HSE06-D3(BJ)//r²SCAN+rVV10 predicts that the reaction O-[C3H9Si]* + Ta(NtBu)(NMe2)3 → O-Ta(NtBu)(NMe2)2* + [C3H9Si]NMe2 (Ta(NtBu)(NMe2)3 = (tert-butylimido)tris(dimethylamido)tantalum) at a full inhibitor layer of (dimethylamino)trimethylsilane (bound by SiMe3(NMe2) + H* → SiC3H9* + C2H7N; 0.7 per nm²) on methylated a-SiO2 representing SiOCH, with surface densities of 2.8 nm⁻² for Si-CH3 and 1.4 nm⁻² for OH (1.45 nm² cell) (remark: not checked against measurements; from a constrained structure, not a true saddle; one patch of a glass that a learned potential made; the slab may have a lower form) has a ΔETS (vs. separated reactants) of 0.93 eV and an activation energy Ea referenced to the adsorbed state of 2.02 eV. r²SCAN+rVV10 predicts that the reaction N-H* + WF6 → N-WF5* + HF on a-Si3N4 with 4.3 NH2/nm² and 4.3 NH/nm² (1.16 nm² cell) (remark: this method missed its lab check on barriers; its edge-sharing tetrahedra may be unusually reactive; one patch of a glass that a learned potential made; the saddle may be that of another motion; the slab has a lower form) has a ΔETS (vs. separated reactants) of -0.44 eV.